Calculated properties

We ran r2SCAN+rVV10 on initially bare Ag(100), after adsorbing 6.0 F per nm² (1.33 nm² cell) (remark: from a provisional projection) and found that its mean ICOHP of the intact back bonds to Ag before the modification (surface Ag bonded to 2 F of the added atoms) is -0.65 eV and its mean ICOHP of the intact back bonds to Ag after the modification (surface Ag bonded to 2 F of the added atoms) is -0.57 eV.